Simulation summary

We ran r2SCAN with spin–orbit coupling on electrons in the conduction band of hexagonal Sr6GaN5 (space group P63/mcm, no. 193) (remark: The undoped crystal's own electrons and holes change the coefficient by 10 μV/K or more up to 10¹⁸ per cm³ at 600 K and up to 10¹⁹ at 900 K, and the second set's often at heavier doping and lower temperature too. Those values hang on the gap, and on giving electrons and holes the same relaxation time. r2SCAN usually makes a gap too narrow. HSE06 gives these bands a gap of 1.17 eV) and found that its Seebeck coefficient at 600 K and a carrier concentration of 1e+18 cm⁻³ is -416 uV/K, its Seebeck coefficient at 600 K and a carrier concentration of 1e+19 cm⁻³ is -254 uV/K and its Seebeck coefficient at 600 K and a carrier concentration of 1e+20 cm⁻³ is -100 uV/K. We ran HSE06 with spin–orbit coupling on holes in SrRh2(SeO3)4 (space group P2/m) and found that its Seebeck coefficient at 600 K and a carrier concentration of 1e+18 cm⁻³ is 744 uV/K, its Seebeck coefficient at 600 K and a carrier concentration of 1e+19 cm⁻³ is 546 uV/K, its Seebeck coefficient at 600 K and a carrier concentration of 1e+20 cm⁻³ is 347 uV/K and its Seebeck coefficient at 600 K and a carrier concentration of 1e+21 cm⁻³ is 147 uV/K. When electrons in the conduction band of cubic Cd8Te7Se (space group F-43m, no. 216) is calculated with HSE06 with spin–orbit coupling, the Seebeck coefficient at 600 K and a carrier concentration of 1e+18 cm⁻³ is -301 uV/K and the Seebeck coefficient at 600 K and a carrier concentration of 1e+19 cm⁻³ is -131 uV/K. When holes in Cu4Mo5O17 (space group P-1) is calculated with r2SCAN with spin–orbit coupling (remark: The undoped crystal's own electrons and holes change the coefficient by 10 μV/K or more up to 10¹⁸ per cm³ at 600 K and up to 10²⁰ at 900 K, and the second set's often at heavier doping and lower temperature too. Those values, of which some even have their sign reversed, hang on the gap, and on giving electrons and holes the same relaxation time. r2SCAN usually makes a gap too narrow. HSE06 gives these bands a gap of 1.66 eV; The holes are so heavy that they may hop rather than move in bands, which the calculation assumes), the Seebeck coefficient at 600 K and a carrier concentration of 1e+18 cm⁻³ is 549 uV/K, the Seebeck coefficient at 600 K and a carrier concentration of 1e+19 cm⁻³ is 548 uV/K, the Seebeck coefficient at 600 K and a carrier concentration of 1e+20 cm⁻³ is 353 uV/K and the Seebeck coefficient at 600 K and a carrier concentration of 1e+21 cm⁻³ is 160 uV/K. We ran HSE06 with spin–orbit coupling on electrons in the conduction band of tetragonal CaAgInF6 (space group P42nm, no. 102) and found that its Seebeck coefficient at 600 K and a carrier concentration of 1e+18 cm⁻³ is -508 uV/K, its Seebeck coefficient at 600 K and a carrier concentration of 1e+19 cm⁻³ is -312 uV/K and its Seebeck coefficient at 600 K and a carrier concentration of 1e+20 cm⁻³ is -136 uV/K. We ran HSE06 with spin–orbit coupling on hole carriers in tetragonal SrCa2SbN (space group P4/mmm, no. 123) and found that its Seebeck coefficient at 600 K and a carrier concentration of 1e+18 cm⁻³ is 475 uV/K, its Seebeck coefficient at 600 K and a carrier concentration of 1e+19 cm⁻³ is 280 uV/K and its Seebeck coefficient at 600 K and a carrier concentration of 1e+20 cm⁻³ is 115 uV/K. When electrons in the conduction band of orthorhombic La4NiO8 (space group Cmmm, no. 65) is calculated with r2SCAN+U with spin–orbit coupling (remark: The undoped crystal's own electrons and holes change the coefficient by 10 μV/K or more up to 10¹⁹ per cm³ at 900 K, and the second set's often at heavier doping and lower temperature too. Those values hang on the gap, and on giving electrons and holes the same relaxation time. HSE06 gives these bands a gap of 2.18 eV), the Seebeck coefficient at 600 K and a carrier concentration of 1e+18 cm⁻³ is -750 uV/K, the Seebeck coefficient at 600 K and a carrier concentration of 1e+19 cm⁻³ is -553 uV/K, the Seebeck coefficient at 600 K and a carrier concentration of 1e+20 cm⁻³ is -355 uV/K and the Seebeck coefficient at 600 K and a carrier concentration of 1e+21 cm⁻³ is -162 uV/K. We ran HSE06 with spin–orbit coupling on hole carriers in triclinic AgBSe2 (space group P-1, no. 2) and found that its Seebeck coefficient at 600 K and a carrier concentration of 1e+18 cm⁻³ is 620 uV/K, its Seebeck coefficient at 600 K and a carrier concentration of 1e+19 cm⁻³ is 422 uV/K, its Seebeck coefficient at 600 K and a carrier concentration of 1e+20 cm⁻³ is 233 uV/K and its Seebeck coefficient at 600 K and a carrier concentration of 1e+21 cm⁻³ is 83 uV/K. We ran r2SCAN with spin–orbit coupling on electrons in the conduction band of triclinic Mg(AsF6)2 (space group P-1, no. 2) and found that its Seebeck coefficient at 600 K and a carrier concentration of 1e+18 cm⁻³ is -575 uV/K, its Seebeck coefficient at 600 K and a carrier concentration of 1e+19 cm⁻³ is -378 uV/K, its Seebeck coefficient at 600 K and a carrier concentration of 1e+20 cm⁻³ is -190 uV/K and its Seebeck coefficient at 600 K and a carrier concentration of 1e+21 cm⁻³ is -53 uV/K. When electrons in the conduction band of M-fergusonite LuNbO4 is calculated with HSE06 with spin–orbit coupling, the Seebeck coefficient at 600 K and a carrier concentration of 1e+18 cm⁻³ is -788 uV/K, the Seebeck coefficient at 600 K and a carrier concentration of 1e+19 cm⁻³ is -590 uV/K, the Seebeck coefficient at 600 K and a carrier concentration of 1e+20 cm⁻³ is -393 uV/K and the Seebeck coefficient at 600 K and a carrier concentration of 1e+21 cm⁻³ is -204 uV/K. We ran HSE06 with spin–orbit coupling on hole carriers in monoclinic SnTaF7 (space group P21/m, no. 11) and found that its Seebeck coefficient at 600 K and a carrier concentration of 1e+18 cm⁻³ is 804 uV/K, its Seebeck coefficient at 600 K and a carrier concentration of 1e+19 cm⁻³ is 606 uV/K, its Seebeck coefficient at 600 K and a carrier concentration of 1e+20 cm⁻³ is 407 uV/K and its Seebeck coefficient at 600 K and a carrier concentration of 1e+21 cm⁻³ is 206 uV/K. We ran r2SCAN with spin–orbit coupling on electrons in the conduction band of trigonal LaAgZnAs2 (space group P3m1, no. 156) (remark: The undoped crystal's own electrons and holes change the coefficient by 10 μV/K or more up to 10¹⁸ per cm³ at 600 K and up to 10¹⁹ at 900 K, and the second set's often at heavier doping and lower temperature too. Those values hang on the gap, and on giving electrons and holes the same relaxation time. r2SCAN usually makes a gap too narrow. HSE06 gives these bands a gap of 0.71 eV) and found that its Seebeck coefficient at 600 K and a carrier concentration of 1e+18 cm⁻³ is -543 uV/K, its Seebeck coefficient at 600 K and a carrier concentration of 1e+19 cm⁻³ is -411 uV/K, its Seebeck coefficient at 600 K and a carrier concentration of 1e+20 cm⁻³ is -250 uV/K and its Seebeck coefficient at 600 K and a carrier concentration of 1e+21 cm⁻³ is -122 uV/K. When hole carriers in tetragonal Ga2Se5 (space group I4/m, no. 87) is calculated with HSE06 with spin–orbit coupling, the Seebeck coefficient at 600 K and a carrier concentration of 1e+18 cm⁻³ is 731 uV/K, the Seebeck coefficient at 600 K and a carrier concentration of 1e+19 cm⁻³ is 532 uV/K, the Seebeck coefficient at 600 K and a carrier concentration of 1e+20 cm⁻³ is 334 uV/K and the Seebeck coefficient at 600 K and a carrier concentration of 1e+21 cm⁻³ is 138 uV/K. When hole carriers in half-Heusler LiAlSi is calculated with HSE06 with spin–orbit coupling, the Seebeck coefficient at 600 K and a carrier concentration of 1e+18 cm⁻³ is 394 uV/K, the Seebeck coefficient at 600 K and a carrier concentration of 1e+19 cm⁻³ is 386 uV/K, the Seebeck coefficient at 600 K and a carrier concentration of 1e+20 cm⁻³ is 199 uV/K and the Seebeck coefficient at 600 K and a carrier concentration of 1e+21 cm⁻³ is 60 uV/K. When electrons in the conduction band of orthorhombic CdGaON (space group Pca21, no. 29) is calculated with HSE06 with spin–orbit coupling, the Seebeck coefficient at 600 K and a carrier concentration of 1e+18 cm⁻³ is -374 uV/K, the Seebeck coefficient at 600 K and a carrier concentration of 1e+19 cm⁻³ is -188 uV/K and the Seebeck coefficient at 600 K and a carrier concentration of 1e+20 cm⁻³ is -61 uV/K. We ran r2SCAN with spin–orbit coupling on electrons in Li2O2 (space group C2/m) and found that its Seebeck coefficient at 600 K and a carrier concentration of 1e+18 cm⁻³ is -660 uV/K, its Seebeck coefficient at 600 K and a carrier concentration of 1e+19 cm⁻³ is -462 uV/K, its Seebeck coefficient at 600 K and a carrier concentration of 1e+20 cm⁻³ is -267 uV/K and its Seebeck coefficient at 600 K and a carrier concentration of 1e+21 cm⁻³ is -98 uV/K. When electrons in the conduction band of tetragonal YCuOSe (space group P4/nmm, no. 129) is calculated with r2SCAN with spin–orbit coupling, the Seebeck coefficient at 600 K and a carrier concentration of 1e+18 cm⁻³ is -431 uV/K, the Seebeck coefficient at 600 K and a carrier concentration of 1e+19 cm⁻³ is -239 uV/K and the Seebeck coefficient at 600 K and a carrier concentration of 1e+20 cm⁻³ is -93 uV/K. We ran HSE06 with spin–orbit coupling on holes in PbB2O3F2 (space group P31m) and found that its Seebeck coefficient at 600 K and a carrier concentration of 1e+18 cm⁻³ is 793 uV/K, its Seebeck coefficient at 600 K and a carrier concentration of 1e+19 cm⁻³ is 595 uV/K, its Seebeck coefficient at 600 K and a carrier concentration of 1e+20 cm⁻³ is 398 uV/K and its Seebeck coefficient at 600 K and a carrier concentration of 1e+21 cm⁻³ is 212 uV/K. When electrons in the conduction band of trigonal Mg4V2O9 (space group P-3c1, no. 165) is calculated with HSE06 with spin–orbit coupling (remark: The electrons are so heavy that they may hop rather than move in bands, which the calculation assumes), the Seebeck coefficient at 600 K and a carrier concentration of 1e+18 cm⁻³ is -831 uV/K, the Seebeck coefficient at 600 K and a carrier concentration of 1e+19 cm⁻³ is -633 uV/K, the Seebeck coefficient at 600 K and a carrier concentration of 1e+20 cm⁻³ is -435 uV/K and the Seebeck coefficient at 600 K and a carrier concentration of 1e+21 cm⁻³ is -237 uV/K. When hole carriers in kesterite Ag2ZnSnTe4 is calculated with r2SCAN with spin–orbit coupling (remark: The undoped crystal's own electrons and holes change the coefficient by 10 μV/K or more up to 10¹⁹ per cm³ at 600 K and up to 10¹⁹ at 900 K, and the second set's often at heavier doping and lower temperature too. Those values, of which some even have their sign reversed, hang on the gap, and on giving electrons and holes the same relaxation time. r2SCAN usually makes a gap too narrow. HSE06 gives these bands a gap of 0.69 eV), the Seebeck coefficient at 600 K and a carrier concentration of 1e+18 cm⁻³ is 104 uV/K, the Seebeck coefficient at 600 K and a carrier concentration of 1e+19 cm⁻³ is 326 uV/K, the Seebeck coefficient at 600 K and a carrier concentration of 1e+20 cm⁻³ is 167 uV/K and the Seebeck coefficient at 600 K and a carrier concentration of 1e+21 cm⁻³ is 63 uV/K. We ran HSE06 with spin–orbit coupling on electrons in Ag2Al2Te3S (space group C2) and found that its Seebeck coefficient at 600 K and a carrier concentration of 1e+18 cm⁻³ is -370 uV/K, its Seebeck coefficient at 600 K and a carrier concentration of 1e+19 cm⁻³ is -184 uV/K and its Seebeck coefficient at 600 K and a carrier concentration of 1e+20 cm⁻³ is -63 uV/K. When electrons in Ca2ZnO3 (space group Immm) is calculated with r2SCAN with spin–orbit coupling, the Seebeck coefficient at 600 K and a carrier concentration of 1e+18 cm⁻³ is -461 uV/K, the Seebeck coefficient at 600 K and a carrier concentration of 1e+19 cm⁻³ is -267 uV/K and the Seebeck coefficient at 600 K and a carrier concentration of 1e+20 cm⁻³ is -103 uV/K. We ran HSE06 on hole carriers in hexagonal Dy2NiAs2 (space group P63/mmc, no. 194) and found that its Seebeck coefficient at 600 K and a carrier concentration of 1e+18 cm⁻³ is -20 uV/K, its Seebeck coefficient at 600 K and a carrier concentration of 1e+19 cm⁻³ is -20 uV/K, its Seebeck coefficient at 600 K and a carrier concentration of 1e+20 cm⁻³ is -18 uV/K and its Seebeck coefficient at 600 K and a carrier concentration of 1e+21 cm⁻³ is 2 uV/K. We ran HSE06 with spin–orbit coupling on electrons in the conduction band of trigonal Ti2SnO6 (space group P-31m, no. 162) and found that its Seebeck coefficient at 600 K and a carrier concentration of 1e+18 cm⁻³ is -620 uV/K, its Seebeck coefficient at 600 K and a carrier concentration of 1e+19 cm⁻³ is -422 uV/K, its Seebeck coefficient at 600 K and a carrier concentration of 1e+20 cm⁻³ is -231 uV/K and its Seebeck coefficient at 600 K and a carrier concentration of 1e+21 cm⁻³ is -84 uV/K. When holes in YRhTeO6 (space group P-31c) is calculated with HSE06 with spin–orbit coupling (remark: The holes are so heavy that they may hop rather than move in bands, which the calculation assumes), the Seebeck coefficient at 600 K and a carrier concentration of 1e+18 cm⁻³ is 856 uV/K, the Seebeck coefficient at 600 K and a carrier concentration of 1e+19 cm⁻³ is 657 uV/K, the Seebeck coefficient at 600 K and a carrier concentration of 1e+20 cm⁻³ is 459 uV/K and the Seebeck coefficient at 600 K and a carrier concentration of 1e+21 cm⁻³ is 259 uV/K. When hole carriers in palmierite-type Sr3V2O8 is calculated with HSE06 with spin–orbit coupling, the Seebeck coefficient at 600 K and a carrier concentration of 1e+18 cm⁻³ is 811 uV/K, the Seebeck coefficient at 600 K and a carrier concentration of 1e+19 cm⁻³ is 613 uV/K, the Seebeck coefficient at 600 K and a carrier concentration of 1e+20 cm⁻³ is 414 uV/K and the Seebeck coefficient at 600 K and a carrier concentration of 1e+21 cm⁻³ is 218 uV/K. When electrons in the conduction band of cubic VRuAs (space group F-43m, no. 216) is calculated with HSE06 with spin–orbit coupling, the Seebeck coefficient at 600 K and a carrier concentration of 1e+18 cm⁻³ is -718 uV/K, the Seebeck coefficient at 600 K and a carrier concentration of 1e+19 cm⁻³ is -520 uV/K, the Seebeck coefficient at 600 K and a carrier concentration of 1e+20 cm⁻³ is -326 uV/K and the Seebeck coefficient at 600 K and a carrier concentration of 1e+21 cm⁻³ is -161 uV/K. When hole carriers in tetragonal Ag2CuAsS4 (space group I-4, no. 82) is calculated with r2SCAN with spin–orbit coupling (remark: The undoped crystal's own electrons and holes change the coefficient by 10 μV/K or more up to 10¹⁸ per cm³ at 600 K and up to 10¹⁹ at 900 K, and the second set's often at heavier doping and lower temperature too. Those values, of which some even have their sign reversed, hang on the gap, and on giving electrons and holes the same relaxation time. r2SCAN usually makes a gap too narrow. HSE06 gives these bands a gap of 1.34 eV), the Seebeck coefficient at 600 K and a carrier concentration of 1e+18 cm⁻³ is 532 uV/K, the Seebeck coefficient at 600 K and a carrier concentration of 1e+19 cm⁻³ is 538 uV/K, the Seebeck coefficient at 600 K and a carrier concentration of 1e+20 cm⁻³ is 344 uV/K and the Seebeck coefficient at 600 K and a carrier concentration of 1e+21 cm⁻³ is 161 uV/K. We ran r2SCAN with spin–orbit coupling on electrons in the conduction band of triclinic PbSbF7 (space group P-1, no. 2) and found that its Seebeck coefficient at 600 K and a carrier concentration of 1e+18 cm⁻³ is -625 uV/K, its Seebeck coefficient at 600 K and a carrier concentration of 1e+19 cm⁻³ is -428 uV/K, its Seebeck coefficient at 600 K and a carrier concentration of 1e+20 cm⁻³ is -236 uV/K and its Seebeck coefficient at 600 K and a carrier concentration of 1e+21 cm⁻³ is -71 uV/K. When hole carriers in monoclinic BaSeO3 (space group P21/m, no. 11) is calculated with r2SCAN with spin–orbit coupling, the Seebeck coefficient at 600 K and a carrier concentration of 1e+18 cm⁻³ is 735 uV/K, the Seebeck coefficient at 600 K and a carrier concentration of 1e+19 cm⁻³ is 536 uV/K, the Seebeck coefficient at 600 K and a carrier concentration of 1e+20 cm⁻³ is 339 uV/K and the Seebeck coefficient at 600 K and a carrier concentration of 1e+21 cm⁻³ is 152 uV/K. We ran HSE06 with spin–orbit coupling on electrons in the conduction band of tetragonal Rh2TeO6 (space group P42/mnm, no. 136) and found that its Seebeck coefficient at 600 K and a carrier concentration of 1e+18 cm⁻³ is -670 uV/K, its Seebeck coefficient at 600 K and a carrier concentration of 1e+19 cm⁻³ is -472 uV/K, its Seebeck coefficient at 600 K and a carrier concentration of 1e+20 cm⁻³ is -276 uV/K and its Seebeck coefficient at 600 K and a carrier concentration of 1e+21 cm⁻³ is -99 uV/K. We ran HSE06 with spin–orbit coupling on electrons in the conduction band of rhombohedral CdZr4(PO4)6 (space group R-3, no. 148) (remark: The electrons are so heavy that they may hop rather than move in bands, which the calculation assumes) and found that its Seebeck coefficient at 600 K and a carrier concentration of 1e+18 cm⁻³ is -725 uV/K, its Seebeck coefficient at 600 K and a carrier concentration of 1e+19 cm⁻³ is -527 uV/K, its Seebeck coefficient at 600 K and a carrier concentration of 1e+20 cm⁻³ is -327 uV/K and its Seebeck coefficient at 600 K and a carrier concentration of 1e+21 cm⁻³ is -109 uV/K.